DFT results

Calculations on Au2MgZn (No. 123) with DFT (LDA) (remark: doubtful) yield a mean Fermi velocity of 13.42 10⁵ m/s. With SG4, we obtain for PtAu3 (C2/m) (+2.4% biaxial strain in the (001) plane, other dimensions held) a mean Fermi velocity of 7.319 10⁵ m/s, an energy relative to the unstrained cell of 22.70 meV/atom and a mean in-plane stress, positive in tension of 8.720 GPa. With MS1, we obtain for Au2TiAl (No. 123) (remark: doubtful) a mean Fermi velocity of 5.974 10⁵ m/s. Calculations on CoPd3 (No. 221) with WC (remark: doubtful) yield a mean Fermi velocity of 2.197 10⁵ m/s. With DFT-PBEsol, we obtain for MgY2Cu (No. 99) (keeping the MgY2Ag lattice) (remark: doubtful: the cells may be in different spin or electronic states, so their differences needn't come from the stated change) a mean Fermi velocity of 2.849 10⁵ m/s and a Drude plasma energy (in the basal plane) of 3.905 eV. Calculations on Y2SeS (R3m) with DFT (LDA) (remark: doubtful) yield a mean Fermi velocity of 3.510 10⁵ m/s. With DFT-PBEsol, we obtain for TiTaMoRh (F-43m) a mean Fermi velocity of 3.756 10⁵ m/s, a shear modulus (Hill average) of 104.8 GPa, a Young's modulus (Hill average) of 273.2 GPa, an elastic constant C11 of 418.7 GPa, an elastic constant C12 of 138.0 GPa and an elastic constant C44 of 86.05 GPa. With DFT-HSE06, we obtain for InGa (No. 123) (keeping the InSn lattice) (remark: doubtful) a mean Fermi velocity of 14.87 10⁵ m/s. Calculations on RhPt3 (No. 221) with DFT-HSE06 (remark: doubtful) yield a mean Fermi velocity of 3.881 10⁵ m/s. With DFT-HSE06, we obtain for NbRhAl2 (No. 123) (remark: doubtful) a mean Fermi velocity of 7.118 10⁵ m/s. Calculations on BaCaAuGa (No. 160) with r²SCAN+SOC (remark: doubtful) yield a mean Fermi velocity of 3.581 10⁵ m/s. Calculations on ZrSe (No. 194) with optB88-vdW (remark: doubtful) yield a mean Fermi velocity of 3.578 10⁵ m/s. Calculations on TaIrGe (No. 187) with optB88-vdW (remark: doubtful) yield a mean Fermi velocity of 4.561 10⁵ m/s. With rev-vdW-DF2, we obtain for AgAl3 (Pmmm) (remark: doubtful) a mean Fermi velocity of 11.46 10⁵ m/s. With TM, we obtain for Al3Y (Pm-3m) (on the lattice of Mg3Y) (remark: doubtful) a mean Fermi velocity of 5.445 10⁵ m/s. Calculations on AgCu (No. 221) (keeping the PdCu lattice) with LAK (remark: doubtful) yield a mean Fermi velocity of 10.98 10⁵ m/s. With WC, we obtain for AgIn2Sn (No. 99) (remark: doubtful) a mean Fermi velocity of 8.395 10⁵ m/s. Calculations on Ru2RhNi (No. 10) with DFT-PBEsol yield a mean Fermi velocity of 3.541 10⁵ m/s, a shear modulus (Hill average) of 167.5 GPa, a Young's modulus (Hill average) of 424.0 GPa, a Drude plasma energy (mean over directions) of 7.409 eV, a resistivity times mean free path, ρλ (mean over directions) of 4.596 10⁻¹⁶ Ω m² and a Poisson's ratio (Hill average) of 0.266. With DFT-PBEsol, we obtain for BaSrPdSi (No. 160) (remark: doubtful) a mean Fermi velocity of 2.822 10⁵ m/s. Calculations on La2AgMg (No. 38) with MS-PBEl yield a mean Fermi velocity of 3.093 10⁵ m/s. With DFT-PBEsol, we obtain for Ca2AgGa (P4/mmm) (remark: doubtful) a mean Fermi velocity of 5.481 10⁵ m/s. Calculations on ZrGa2Ge (No. 123) with DFT-PBEsol (remark: doubtful) yield a mean Fermi velocity of 6.829 10⁵ m/s and a resistivity times mean free path, ρλ (along c) of 11.06 10⁻¹⁶ Ω m². With rSCAN, we obtain for SrCuAg (No. 187) (remark: doubtful) a mean Fermi velocity of 7.051 10⁵ m/s. Calculations on Y2RuZn (No. 123) with OFR2 (remark: doubtful) yield a mean Fermi velocity of 4.660 10⁵ m/s. With PBEsol+SOC, we obtain for InZn (No. 227) (remark: doubtful) a mean Fermi velocity of 12.56 10⁵ m/s. Calculations on ScInGaAl (Pmmm) with AM05 (remark: doubtful) yield a mean Fermi velocity of 5.978 10⁵ m/s. With DFT-r2SCAN, we obtain for SnTe (No. 131) (remark: doubtful) a mean Fermi velocity of 5.934 10⁵ m/s. Calculations on AuCu2Sn (No. 119) with mBEEF (remark: doubtful) yield a mean Fermi velocity of 9.451 10⁵ m/s. With DFT-r2SCAN, we obtain for Sc2PtAg (No. 123) a mean Fermi velocity of 5.720 10⁵ m/s, a Drude plasma energy (mean over directions) of 5.993 eV, a Drude plasma energy (in the basal plane) of 6.059 eV, a Drude plasma energy (along c) of 5.858 eV, a resistivity times mean free path, ρλ (mean over directions) of 8.625 10⁻¹⁶ Ω m² and a resistivity times mean free path, ρλ (in the basal plane) of 8.524 10⁻¹⁶ Ω m². With r²SCAN+SOC, we obtain for CaAg2Sn (No. 123) (remark: doubtful) a mean Fermi velocity of 8.749 10⁵ m/s. Calculations on AuCa (No. 63) with DFT-r2SCAN (remark: doubtful) yield a mean Fermi velocity of 5.364 10⁵ m/s. Calculations on Al2ScSn (No. 123) with DFT-r2SCAN (remark: doubtful) yield a mean Fermi velocity of 6.368 10⁵ m/s.